First-principles data

Q: What does rev-vdW-DF2//r²SCAN+rVV10 give for the etch step (*O)3Si(CH3) + Cl(g) → (*O)3Si(CH2•) + HCl(g) (Cl• taking H) on hydroxylated α-cristobalite SiO2(101) (4.9 OH/nm², single silanols) (1.63 nm² supercell) (remark: not checked against measurements; without the halogen atom's spin-orbit coupling)?
A: The adsorption energy E_ads before reaction (negative = exothermic) is -0.46 eV and the ΔE_rxn with reactants and products at infinite separation is 0.04 eV.

Q: What does ωB97M-V//r²SCAN+rVV10 give for the reaction Ti(NMe2)4 → Ti(NMe2)3* + NMe2* (dissociative adsorption) on AlN(10-10) surface, no adsorbates or surface termination groups (surface cell area 0.93 nm²) (remark: not checked against measurements)?
A: The E_ads before reaction (negative = bound) is -5.00 eV and the reaction energy relative to the separated reactants is -5.08 eV.

Q: What does RPBE//r²SCAN+rVV10 give for the reaction O-H* + InMe3 → O-InMe2* + CH4 (first ligand exchange) on Ge(100) (2×1) dimer surface, one OH and one H per dimer, OH on the same-side atom of successive dimers (surface cell area 1.28 nm²) (remark: not checked against measurements)?
A: The E_ads before reaction (negative = bound) is 0.15 eV, the energy of the separated products relative to the separated reactants is -1.08 eV, the reaction energy excluding product desorption (separated reactants to adsorbed products) is -1.00 eV and the energy of desorption of the gaseous product is -0.09 eV.

Q: What does rev-vdW-DF2//r²SCAN+rVV10 give for the reaction O-In(acac)2* + H2O → O-In(OH)(acac)* + Hacac (co-reactant's ligand exchange; following O-H* + In(acac)3 → O-In(acac)2* + Hacac; the grafted In is bonded to one O and one OH of the surface) on hydroxylated wurtzite ZnO(0001) with 5.6×10¹⁴ cm⁻² bridging OH groups (surface cell area 1.08 nm²) (remark: not checked against measurements; the polar slab has an unscreened field)?
A: The E_ads before reaction (negative = bound) is -1.04 eV, the energy of the separated products relative to the separated reactants is 0.60 eV, the reaction energy at the most stable site found, from separated reactants to separated products is 0.57 eV, the reaction energy excluding product desorption (separated reactants to adsorbed products) is -0.22 eV and the energy of desorption of the gaseous product is 0.81 eV.

Task: estimate the r²SCAN+rVV10 result for the ligand transfer O* + SiF4 → O-SiF3* + F*, which hands F to a top Zr atom (originally bonded to 6 O) on clean monoclinic ZrO2(-111) surface (surface unit cell of 1.33 nm²) (remark: not checked against measurements).
Answer: E_ads before reaction (negative = bound) -2.00 eV and reaction energy from the separated reactants to the product -2.12 eV

Task: estimate the HSE06-D3(BJ)//r²SCAN+rVV10 with a ωB97M-V cluster correction result for the etch step (*Ge)(*Si)(*SiF)GeF + HF(g) → (*Ge)(*Si)GeF2 + *SiHF (HF breaking the Ge-Si dimer bond) on (2×1)-reconstructed Si0.5Ge0.5(100) surface with each dimer atom terminated by one fluorine atom (initial d(Ge–F) = 1.75 Å, d(Ge–Si) = 2.40 and 2.47 Å, d(Ge–Ge) = 2.44 Å at the reacting Ge, cleaved bond 2.47 Å, cell area 1.22 nm²) (remark: not checked against measurements; one random arrangement of the alloy).
Answer: adsorption energy E_ads before reaction (negative = exothermic) -0.49 eV and reaction energy from separated reactants to product -0.82 eV

Task: estimate the HSE06-D3(BJ)//r²SCAN+rVV10 result for the reaction N-H* + Sn(iPr)(NMe2)3 → N-Sn(iPr)(NMe2)2* + HNMe2 (first ligand exchange) on (0001) surface of β-Si3N4 covered with NH2 (6.0 nm⁻²) and NH (6.0 nm⁻²) (1.50 nm² surface cell) (remark: not checked against measurements).
Answer: adsorption energy E_ads of the reactant (negative = exothermic) -0.97 eV, reaction energy with reactants and products at infinite separation -0.75 eV, reaction energy from separated reactants to separated products at the most favorable site found -0.84 eV and energy change on going from infinitely separated reactants to surface-bound products, before any desorb -0.18 eV

Task: estimate the RPBE//r²SCAN+rVV10 result for the reaction H(g) + SiH2Cl* → SiH2* + HCl(g) (abstraction by a radical) at a surface Si atom on 2×1-reconstructed 3C-SiC(001) surface, otherwise fully H-terminated (next to an H-covered Si atom, in-plane cell area 1.52 nm²) (remark: not checked against measurements).
Answer: E_ads before reaction (negative = bound) 0.10 eV, energy of the separated products relative to the separated reactants -0.20 eV, reaction energy excluding product desorption (separated reactants to adsorbed products) -0.13 eV and energy of desorption of the gaseous product -0.08 eV

Task: estimate the HSE06-D3(BJ)//r²SCAN+rVV10 result for the reaction Si-H* + ZrI4 → Si-ZrI3* + HI (ligand exchange on a hydrogen-ended surface) on Si(100)-(2×1):H (one H per dimer atom) (1.18 nm² surface cell) (remark: not checked against measurements).
Answer: adsorption energy E_ads of the reactant (negative = exothermic) -0.83 eV, reaction energy with reactants and products at infinite separation 0.83 eV, energy change on going from infinitely separated reactants to surface-bound products, before any desorb 0.57 eV and volatile by-product desorption energy 0.26 eV

Q: What does ωB97M-V//r²SCAN+rVV10 give for the ligand transfer F* + SiCl2(CH3)2 → Cl* + SiFCl(CH3)2, which hands Cl to a top Li atom (originally bonded to 5 F) on LiF(100) (surface unit cell of 1.18 nm²) (remark: not checked against measurements)?
A: The E_ads before reaction (negative = bound) is -0.39 eV, the E(adsorbed products) − E(separated reactants) is 0.37 eV and the ΔE (separated reactants → separated products, most stable surface structure found) is -0.20 eV.

Task: estimate the HSE06-D3(BJ)//r²SCAN+rVV10 result for the ligand transfer F* + SiHCl(CH3)2 → Cl* + SiHF(CH3)2, which hands Cl to a top In atom (originally bonded to 3 O and 3 F) on fluorinated bixbyite In2O3(111) with 3.4 F/nm² (surface unit cell of 1.78 nm²) (remark: not checked against measurements; the reagent may bind far more strongly at the surface's O).
Answer: E_ads before reaction (negative = bound) -0.56 eV

Task: estimate the RPBE//r²SCAN+rVV10 result for the ligand transfer F* + AlCl(CH3)2 → Cl* + AlF(CH3)2, which hands Cl to a top Pb atom (originally bonded to 7 F) on β-PbF2(111) surface (surface unit cell of 1.35 nm²) (remark: not checked against measurements).
Answer: E_ads before reaction (negative = bound) -0.12 eV

Task: estimate the r²SCAN+rVV10 result for the ligand transfer F* + SiCl(CH3)3 → Cl* + SiF(CH3)3, which hands Cl to a top Hf atom (originally bonded to 5 F and 1 O) on non-crystalline HfO2 with 6.7 F atoms per square nanometre (surface unit cell of 1.19 nm²) (remark: not checked against measurements; one patch of a glass that a learned potential made; the surface is metastable, as it has a lower form).
Answer: E_ads before reaction (negative = bound) -0.90 eV, ΔE (separated reactants → separated products) -0.15 eV, E(adsorbed products) − E(separated reactants) -0.83 eV and ΔE_des of the gaseous product 0.68 eV

Q: What does r²SCAN+rVV10 give for the ligand transfer F* + AlH(CH3)2 → H* + AlF(CH3)2, which hands H to a top Al atom (originally bonded to 3 O and 3 F) on fluorinated α-Al2O3(0001) with 15.3 F/nm² (surface unit cell of 1.37 nm²) (remark: not checked against measurements)?
A: The E_ads before reaction (negative = bound) is -0.39 eV, the ΔE (separated reactants → separated products) is 0.25 eV, the E(adsorbed products) − E(separated reactants) is -0.15 eV and the ΔE_des of the gaseous product is 0.40 eV.

Task: estimate the RPBE//r²SCAN+rVV10 result for the reaction H2(g) + CH3* → H* + CH4(g) (exchange with a surface group; the molecule's H atom bonds to the surface group's C atom, and the rest of the molecule stays on the surface) at a surface Ga atom on otherwise bare GaSb(110) (next to an H-covered Sb atom, in-plane cell area 1.58 nm²) (remark: not checked against measurements).
Answer: E_ads before reaction (negative = bound) 0.06 eV, energy of the separated products relative to the separated reactants -0.28 eV, reaction energy at the most stable site found, from separated reactants to separated products -0.52 eV, reaction energy excluding product desorption (separated reactants to adsorbed products) -0.16 eV and energy of desorption of the gaseous product -0.12 eV

Q: What does rev-vdW-DF2//r²SCAN+rVV10 give for the ligand transfer F* + SiCl(CH3)3 → Cl* + SiF(CH3)3, which hands Cl to a top Sc atom (originally bonded to 5 F) on ScF3(100), fivefold site (surface unit cell of 1.62 nm²) (remark: not checked against measurements)?
A: The E_ads before reaction (negative = bound) is -0.89 eV, the ΔE (separated reactants → separated products) is -0.23 eV, the E(adsorbed products) − E(separated reactants) is -0.94 eV and the ΔE_des of the gaseous product is 0.71 eV.

Task: estimate the ωB97M-V//r²SCAN+rVV10 result for the reaction PH3(g) + CH3* → PH2* + CH4(g) (exchange with a surface group; the molecule's H atom bonds to the surface group's C atom, and the rest of the molecule stays on the surface) at a surface In atom on otherwise bare InSb(110) (next to an H-covered Sb atom, in-plane cell area 1.80 nm²) (remark: not checked against measurements).
Answer: E_ads before reaction (negative = bound) -0.70 eV, energy of the separated products relative to the separated reactants -0.58 eV, reaction energy excluding product desorption (separated reactants to adsorbed products) -0.86 eV and energy of desorption of the gaseous product 0.28 eV

Task: estimate the rev-vdW-DF2//r²SCAN+rVV10 result for the ligand transfer F* + Si(CH3)3(NMe2) → NMe2* + SiF(CH3)3, which hands NMe2 to a top Mg atom (originally bonded to 5 F) on MgF2(110) (surface unit cell of 1.58 nm²) (remark: not checked against measurements).
Answer: E_ads before reaction (negative = bound) -1.09 eV, ΔE (separated reactants → separated products) 1.40 eV, E(adsorbed products) − E(separated reactants) 0.63 eV and ΔE_des of the gaseous product 0.78 eV

Task: estimate the RPBE//r²SCAN+rVV10 result for the reaction Sb(CH3)3(g) → Sb(CH3)2* + CH3* (dissociative adsorption; Sb(CH3)2 goes to the As atom and CH3 to the In atom) at two bonded surface atoms (bare In and bare As) on clean (110)-oriented InAs surface (surface cell area 1.57 nm²) (remark: not checked against measurements).
Answer: E_ads before reaction (negative = bound) -0.13 eV and reaction energy relative to the separated reactants 0.04 eV

Task: estimate the r²SCAN+rVV10 result for the reaction ZnEt2 → ZnEt* + Et* (dissociative adsorption) on clean monoclinic WO3(001) (surface cell area 1.08 nm²) (remark: not checked against measurements; crowded by its periodic images).
Answer: E_ads before reaction (negative = bound) -1.06 eV

Task: estimate the HSE06-D3(BJ)//r²SCAN+rVV10 result for the reaction GaCl(g) + H* → GaHCl* (insertion in a surface bond) at a surface N atom on InN(000-1):H (0.75 ML H coverage, 1.30 nm² surface cell) (remark: not checked against measurements).
Answer: E_ads before reaction (negative = bound) -1.88 eV and reaction energy relative to the separated reactants -0.87 eV

Q: What does RPBE//r²SCAN+rVV10 give for the reaction TiCl4 → TiCl3* + Cl* (dissociative adsorption) on monolayer MoS2, with one top S in 16 missing (1.40 nm² cell) (remark: not checked against measurements)?
A: The E_ads before reaction (negative = bound) is 0.30 eV and the best-site reaction energy, separated reactants to product (best of the sites found) is 1.89 eV.

Task: estimate the rev-vdW-DF2//r²SCAN+rVV10 result for the reaction H2O → OH* + H* (dissociative adsorption) on bare Pd(111) (1.05 nm² cell) (remark: not checked against measurements; its electronic state is in doubt).
Answer: E_ads before reaction (negative = bound) -0.39 eV, reaction energy relative to the separated reactants 0.02 eV and best-site reaction energy, separated reactants to product (best of the sites found) -0.04 eV

Task: estimate the rev-vdW-DF2//r²SCAN+rVV10 result for the reaction O-TiCl3* + H2O → O-TiCl2(OH)* + HCl (co-reactant's ligand exchange; following O-H* + TiCl4 → O-TiCl3* + HCl; the grafted Ti is bonded to two O and one OH of the surface) on OH-covered a-Ta2O5 with 4.7 OH sites per nm² (1.27 nm² surface cell) (remark: not checked against measurements; one patch of a glass that a learned potential made).
Answer: adsorption energy E_ads of the reactant (negative = exothermic) -0.82 eV, reaction energy with reactants and products at infinite separation 0.22 eV, reaction energy from separated reactants to separated products at the most favorable site found 0.03 eV, energy change on going from infinitely separated reactants to surface-bound products, before any desorb -0.23 eV and volatile by-product desorption energy 0.45 eV